According to r²SCAN, a Zn atom (bonded to 4 O; 3.38 Å from the defect) at an O vacancy holding one H (charge +1; as H on metal; the missing O was bonded to 3 In; nearest metals In at 1.9 Å, In at 2.1 Å, In at 2.1 Å, Zn at 3.2 Å and Zn at 3.4 Å) in InGaZnO4 (amorphous, low density, 4.75 g/cm³) (remark: such values missed their lab check; a learned potential made the glass) has a ⁶⁷Zn quadrupole coupling constant (C_Q) of 36.5 MHz and an EFG tensor asymmetry of 0.84.